DFT results

DFT-PBEsol run on a single Cu adatom on one layer of pseudomorphic Pd on Cu(100) (remark: the same calculation in r2SCAN+rVV10 missed its lab check on metal adatoms; the adatom is partly embedded, or the surface buckles under it; the added element's arrangement is assumed) finished: adsorption energy referenced to the isolated gas-phase atom (negative if bound) = -3.590 eV
DFT-PBEsol run on a single Mo adatom on Ta(110) with Pb in a quarter of its top layer (remark: the same calculation in r2SCAN+rVV10 missed its lab check on metal adatoms; the adatom is metastable, as it's lower once it enters or rearranges the surface; the added element's arrangement is assumed) finished: adsorption energy referenced to the isolated gas-phase atom (negative if bound) = -5.103 eV
HSE06+D3(BJ)//r²SCAN+rVV10 run on isolated F atom on a single MoS₂ layer (remark: not checked against measurements) finished: adsorption energy referenced to the isolated gas-phase atom (negative if bound) = -1.128 eV
r²SCAN+rVV10 run on single Rh adatom atop a coherently strained Cu monolayer on Rh(111) (remark: this method missed its lab check on metal adatoms; the slab's magnetism may be an artefact; the added element's arrangement is assumed) finished: adsorption energy referenced to the isolated gas-phase atom (negative if bound) = -3.822 eV
r²SCAN+rVV10 run on Mo/Al(100) (single adatom) (remark: this method missed its lab check on metal adatoms; the adatom is metastable, as it's lower once it enters or rearranges the surface; functionals disagree on its spin) finished: adsorption energy referenced to the isolated gas-phase atom (negative if bound) = -3.436 eV
RPBE run on single Ta adatom on bare θ-TaN(0001), ending in Ta (remark: the same calculation in r2SCAN+rVV10 missed its lab check on metal adatoms) finished: adsorption energy referenced to the isolated gas-phase atom (negative if bound) = -6.182 eV
DFT-PBEsol run on isolated Ru adatom on Mo(110) with 25% Ag in the top layer (remark: the same calculation in r2SCAN+rVV10 missed its lab check on metal adatoms; the adatom is metastable, as it's lower once it enters or rearranges the surface; the added element's arrangement is assumed) finished: adsorption energy referenced to the isolated gas-phase atom (negative if bound) = -7.153 eV
RPBE run on Ir/Ru(0001) (single adatom, 1.5% biaxial tensile strain) (remark: the same calculation in r2SCAN+rVV10 missed its lab check on metal adatoms) finished: adsorption energy referenced to the isolated gas-phase atom (negative if bound) = -5.586 eV
RPBE run on a single Mo adatom on Ir(111) under 3% of biaxial tension (remark: the same calculation in r2SCAN+rVV10 missed its lab check on metal adatoms) finished: adsorption energy referenced to the isolated gas-phase atom (negative if bound) = -5.115 eV
r²SCAN+rVV10 run on Ir/Co(0001) (single adatom) (remark: this method missed its lab check on metal adatoms) finished: adsorption energy referenced to the isolated gas-phase atom (negative if bound) = -5.848 eV
RPBE run on a single Cu adatom on Au(111) (remark: the same calculation in r2SCAN+rVV10 missed its lab check on metal adatoms) finished: adsorption energy referenced to the isolated gas-phase atom (negative if bound) = -2.183 eV
r²SCAN+rVV10 run on W/Ta(2 ML)/W(110) with the overlayer pseudomorphic, single adatom (remark: this method missed its lab check on metal adatoms; the added element's arrangement is assumed) finished: adsorption energy referenced to the isolated gas-phase atom (negative if bound) = -6.047 eV
r²SCAN+rVV10 run on isolated Pt adatom on clean β-Mo₂N(001) (remark: this method missed its lab check on metal adatoms; the slab's magnetism may be an artefact) finished: adsorption energy referenced to the isolated gas-phase atom (negative if bound) = -6.126 eV
r²SCAN+rVV10 run on Gd/Ag(111) (single adatom) (remark: this method missed its lab check on metal adatoms) finished: adsorption energy referenced to the isolated gas-phase atom (negative if bound) = -3.222 eV
r²SCAN+rVV10 run on lone Ge adatom on H/Si(111) with every first-layer Si atom bearing one H (remark: not checked against measurements; it has partly or wholly broken a bond of the surface) finished: adsorption energy referenced to the isolated gas-phase atom (negative if bound) = -2.001 eV
DFT-PBEsol run on Pt adatom on Pt(110) (remark: the same calculation in r2SCAN+rVV10 missed its lab check on metal adatoms) finished: adsorption energy referenced to the isolated gas-phase atom (negative if bound) = -6.182 eV
r²SCAN+rVV10 run on a single In adatom on bare InAs(110) (remark: this method missed its lab check on metal adatoms) finished: adsorption energy referenced to the isolated gas-phase atom (negative if bound) = -2.036 eV
r²SCAN+rVV10 run on single Si adatom on a clean TiN(111) slab terminated by Ti (remark: not checked against measurements; the program warned about an electronic state; the slab's magnetism may be an artefact) finished: adsorption energy referenced to the isolated gas-phase atom (negative if bound) = -5.315 eV
rev-vdW-DF2 run on a single Mo adatom on monolayer h-BN (remark: the same calculation in r2SCAN+rVV10 missed its lab check on metal adatoms) finished: adsorption energy referenced to the isolated gas-phase atom (negative if bound) = -0.257 eV
r²SCAN+rVV10 run on single W atom adsorbed on monolayer 1T-HfS₂ (remark: this method missed its lab check on metal adatoms) finished: adsorption energy referenced to the isolated gas-phase atom (negative if bound) = -4.336 eV
rev-vdW-DF2 run on single Sn atom adsorbed on graphene (remark: the same calculation in r2SCAN+rVV10 missed its lab check on metal adatoms) finished: adsorption energy referenced to the isolated gas-phase atom (negative if bound) = -0.491 eV
DFT-PBEsol run on Co/Os(0001) (single adatom) (remark: the same calculation in r2SCAN+rVV10 missed its lab check on metal adatoms) finished: adsorption energy referenced to the isolated gas-phase atom (negative if bound) = -5.104 eV
rev-vdW-DF2 run on isolated Pt atom on a single WSe₂ layer (remark: the same calculation in r2SCAN+rVV10 missed its lab check on metal adatoms) finished: adsorption energy referenced to the isolated gas-phase atom (negative if bound) = -2.673 eV
r²SCAN+rVV10 run on Mg/MgO(100) (single adatom, bare surface) (remark: this method missed its lab check on metal adatoms) finished: adsorption energy referenced to the isolated gas-phase atom (negative if bound) = -0.551 eV